Simulation summary

Al2 Cu5 Ga1 (I4/mmm), (100) slab, 10.5 Å film by DFT (r2SCAN) -> density of electronic states g(E) within roughly 0.2 eV on either side of the Fermi level 0.280 states/eV per atom
ordered Ga$_{0.25}$Al$_{0.75}$P$_{0.5}$As$_{0.5}$ (P3m1), V$_{\mathrm{Al}}^{0}$ (next to 1 As and 3 P), 32-atom cell by hybrid DFT (HSE06) (remark: doubtful) -> net spin magnetisation per cell 0.500 μB, largest atomic spin magnetic moment 0.051 μB
Ag1 Au1 Mg2 (Fm$\bar{3}$m), (110) slab, 9.2 Å film by DFT (PBEsol) -> workfunction 4.12 eV
Fe2 Ni9 Ta1 (P4/mmm), V$_{\mathrm{Ni}}^{0}$ (site 1 of 4), 48-atom cell, from the pure elements by N12 (remark: doubtful: it includes the strain energy of another functional's geometry) -> formation energy E$_{f}$ 1.89 eV
Ba5 Bi2 O2 (C2/m), (010) slab, 11.1 Å film by hybrid DFT (HSE06) -> calculated min. direct gap 0.406 eV
Cu1 Hf1 Nb1 Si2 (C2/m), W$_{\mathrm{Nb}}$, 1 in 6 by r2SCAN+SOC -> density of electronic states g(E) within roughly 0.4 eV on either side of the Fermi level 0.275 states/eV per atom
As1 Li1 Sn1 (R$\bar{3}$m), Sn$_{\mathrm{As}}^{0}$, 24-atom cell, from the pure elements by WC (remark: doubtful: it includes the strain energy of another functional's geometry) -> formation energy E$_{f}$ 0.90 eV
hexagonal VB$_{2}$ by PBEsol+DMFT -> largest screened d-shell local moment in the paramagnetic phase 0.137 μB, maximum instantaneous local moment of a d shell 1.758 μB
cubic double perovskite Sr$_{2}$AlNbO$_{6}$, Zr$_{\mathrm{Nb}}$, 1 in 4 by DFT (PBEsol) (remark: doubtful) -> net spin magnetisation per cell 0.299 μB, largest atomic spin magnetic moment 0.026 μB
Li2BaGeO4 (I-42m), (100) surface, 8.1 Å film by DFT (PBEsol) -> IP 5.98 eV
URhIn (P-62m) by PBEsol+SOC -> magnetization M 0.48 μB/atom
Nb1 Pt1 Se6 Sn2 Te2 (P$\bar{1}$) by r2SCAN+D3(BJ) (remark: doubtful: the cell and its end members may not have kept one structure) -> NbSn$_{2}$PtTe$_{8}$–NbSn$_{2}$PtSe$_{8}$ mixing energy (P2/m endmembers as reference) 5.679 meV/atom
rock-salt NbC, P$_{\mathrm{C}}$, 1 in 27 by hybrid DFT (HSE06) -> density of electronic states g(E) within roughly 0.4 eV on either side of the Fermi level 0.301 states/eV per atom
Sb1 Te2 Ti2 (R$\bar{3}$m), Sb$_{\mathrm{i}}^{0}$, 35-atom cell, from the pure elements by r2SCAN+D3(BJ) -> formation energy E$_{f}$ 2.22 eV
Ba1 Hf1 S3 (Cmmm), Se$_{\mathrm{S}}$ (6-fold site), 1 in 18 by DFT (PBEsol) -> substitutional energy 0.48 eV
Ni1 Pt1 Si3 V1 (I2$_{1}$2$_{1}$2$_{1}$) by AM05 -> density of electronic states g(E) within roughly 0.4 eV on either side of the Fermi level 0.686 states/eV per atom, spin polarization ratio near the Fermi energy 25.89 %, largest atomic spin magnetic moment 0.508 μB
Pb3Se2Te (P-3m1), (10-10) surface, 11.4 Å film by hybrid DFT (HSE06) -> calculated min. direct gap 1.325 eV
Sb1 Sc1 Sn1 Te4 (Cm) by r2SCAN+rVV10 -> orientationally averaged effective hole mass (harmonic average) 0.496 mₑ
AlB2-type YB$_{2}$ by SG4 (remark: doubtful: it includes the strain energy of another functional's geometry) -> heat of formation -0.63 eV atom⁻¹
Ag1 Cu8 Pt3 (Pmmm), Zn$_{\mathrm{Pt}}$ (next to 12 Cu), 1 in 12 by DFT (PBEsol) -> density of electronic states g(E) within roughly 0.4 eV on either side of the Fermi level 0.390 states/eV per atom
RuRh3Co2Al6 (P4/mmm), neutral Co vacancy, 48-atom cell by DFT (r2SCAN) -> density of electronic states g(E) within roughly 0.4 eV on either side of the Fermi level 0.309 states/eV per atom, spin polarization ratio near the Fermi energy 11.06 %, net spin magnetisation per cell 2.628 μB, largest atomic spin magnetic moment 0.796 μB
Fe1 Ga1 (R$\bar{3}$m) by PBEsol+DMFT -> largest screened d-shell local moment in the paramagnetic phase 1.641 μB, maximum instantaneous local moment of a d shell 2.244 μB
wolframite-type GaTaO$_{4}$, Li$_{\mathrm{Ga}}$, 1 in 4 by r2SCAN+rVV10 -> net spin magnetisation per cell 2 μB, largest atomic spin magnetic moment 0.348 μB
As1 N1 V2 (P6$_{3}$/mmc), Nb$_{\mathrm{V}}$, 1 in 16 by PET-OMAD-S (machine-learned potential) -> substitutional energy 0.29 eV
ordered AlP$_{0.75}$As$_{0.25}$ (Amm2), V$_{\mathrm{P}}^{0}$ (site 2 of 4), 32-atom cell by hybrid DFT (HSE06) (remark: doubtful: the cells may be in different spin or electronic states, so their differences needn't come from the stated change) -> calculated maximum gap around the Fermi energy 1.253 eV, net spin magnetisation per cell 0.000 μB, largest atomic spin magnetic moment 0.000 μB
C1 Cr2 Pd2 (R$\bar{3}$m), (10$\bar{1}$1) slab, 7.2 Å film by DFT (r2SCAN) (remark: doubtful) -> mean nearest-neighbour distance 2.214 Å, film thickness (nucleus to nucleus) 6.449 Å, shortest interatomic distance d$_{min}$ 1.925 Å
La2CoNiO6 (R-3), (11-20) surface, 8.1 Å film by DFT (PBEsol) -> calculated band gap 0.00 eV
Mo1 Re1 S3 Te1 (Pm), Li$_{\mathrm{i}}^{0}$, 24-atom cell by optB88-vdW -> density of electronic states g(E) within roughly 0.4 eV on either side of the Fermi level 0.441 states/eV per atom
Ni2 Pt2 Rh1 (C2/m) by MVS -> spin polarization ratio near the Fermi energy -63.78 %, largest atomic spin magnetic moment 1.037 μB
Ni2 Pd1 Sc3 (P4/mmm), (110) slab, 9.0 Å film by hybrid DFT (HSE06) (remark: doubtful: it includes the strain energy of another functional's geometry) -> surface energy per unit area 1.28 J/m^2
D03 Fe3Co (Fm-3m) by DFT (r2SCAN) -> atomic volume 11.5 Å³ per atom
Ga2 Rh2 Y1 (P4/nmm) by DFT-LDA -> density of electronic states g(E) within roughly 0.2 eV on either side of the Fermi level 0.512 states/eV per atom